Computed values

compound & symmetry & case & method & result \\
\hline
ordered GaSe$_{0.75}$S$_{0.25}$ & P6$_3$mc & - & HSE06+D3 & volume 22.9 Å³ per atom \\
In$_4$Zr$_{16}$CN$_{12}$ & P6$_3$mc & spin-unpolarized & r2SCAN & density 7.30 g/cm³; cohesive energy 6.48 eV/atom; states at Fermi level 0.212 per eV per atom \\